DFT results

compound  case  method  remark  result
α-cristobalite SiO2(101) with 4.9 single silanols per nm²  etch step (*NH)(*O)2SiF + HF(g) + HF(g) → (*NH)(*O)SiF2 + *OH + HF(g) (HF breaking the Si-O back bond, with a second HF as the proton's relay; NH in place of one of the site's O neighbours), 1.63 nm² cell  r2SCAN+rVV10  -  highest occupied level of the slab relative to the vacuum level before reaction -7.45 eV; lowest unoccupied orbital energy of the initial slab on the absolute vacuum scale -1.46 eV; change in outward dipole moment per cell from the initial surface to the transition state -0.28 e Å
otherwise chlorine-terminated Si(001)-2×1 surface  reaction In(CH3)3(g) → In(CH3)2* + CH3* (dissociative adsorption) at the two atoms of one dimer (bare Si and bare Si), 2.36 nm² supercell  r2SCAN+rVV10  its k-points omit Γ, so the gap may be too wide  highest occupied level of the slab relative to the vacuum level before the reaction -6.06 eV; position of the initial slab's lowest empty electronic state relative to E_vac -4.90 eV
a-Si3N4 surface bearing 4.3 NH2 groups and 4.3 NH groups per nm²  full inhibitor layer of acetic acid (bound by AcOH + NH2* → C2H3O2* + NH3), A = 1.16 nm², θ = 4.3 molecules nm⁻²  r2SCAN+rVV10  one patch of a glass that a learned potential made; the slab has a lower form  highest occupied Kohn-Sham eigenvalue of the slab, measured from the vacuum level -5.24 eV; slab CBM position on the absolute (vacuum) energy scale -1.26 eV